Computed values

ordered Ag3In0.5Al0.5 (space group R-3, rhombohedral), magnesium-for-indium substitution, 1 of 4 replaced by r²SCAN (remark: doubtful) → substitutional energy -0.22 eV
Cd3Y4Ag (space group P4/mmm, tetragonal) by PBEsol → average volume per atom 24.5 Å³ per atom
Ta2TiSi3C6 (space group P3m1, trigonal), boron-for-carbon substitution (site 5 of 6), 1 of 18 replaced by r²SCAN → cell length a 3.233 Å, cell parameter along the c axis 16.15 Å, average of the 4 shortest interatomic distances from the doping site 2.044 Å, ΔV_atom/V_atom 0.975 %
HgGeSe (010) surface (space group P21/m, monoclinic), 7.9 Å thin film by HSE06 → calculated band gap 1.00 eV
LaAg2Al2 (space group P4/nmm, tetragonal) by HSEsol → N(E) within ~0.2 eV of EF 0.525 states/eV per atom
Ba2LaO3 (space group Immm, orthorhombic) by HSE06 → calculated band gap 0.00 eV
ordered Hf0.5Zr0.5N (100) surface (space group Pmmn, orthorhombic), 14.1 Å thin film by LDA → electron work function 4.01 eV
SrIrIn4 (space group Pmma, orthorhombic) by PET-MAD-S 1.6 (machine-learned potential) → formation energy per atom -0.49 eV per atom
ScAsTe (space group Pnma), (010) surface, 3.9 Å film by PBEsol → electron work function 4.75 eV
Ti2AgAl3 (space group C2/m, monoclinic), gold-for-silver substitution, 1 of 6 replaced by PBEsol → substitutional energy -0.82 eV
Hf3Zr2S5Se5 (space group Cm), sheet, 1 layer by r2SCAN+D3(BJ) → electron affinity 5.10 eV
RuIr2Co2, (0001) film, ~10 Å thick, indexed on the ordered crystal's axes, outermost Ir replaced by Cu by BEEF-vdW → N(E) within ~0.2 eV of EF 1.182 states/eV per atom, electron spin polarization in an energy window around EF -35.46 %, maximum local spin moment 1.396 μ_B
L1₁-ordered PtCu, gallium-for-copper substitution, 1 of 16 replaced by PET-MAD-S 1.6 (machine-learned potential) → substitutional energy -1.00 eV
CaCu2P2 (space group I4/mmm), neutral Ca vacancy, 25-atom cell, from the pure elements by r²SCAN → defect formation enthalpy ΔHf 2.20 eV
Ta2NbWS8 (space group P3m1), V substituting for Ta (site 2 of 2), 1 in 6 by rVV10 → substitutional energy 0.42 eV
ScBi3S6 (space group P21/m, monoclinic) by PBEsol → closest atom–atom distance 2.632 Å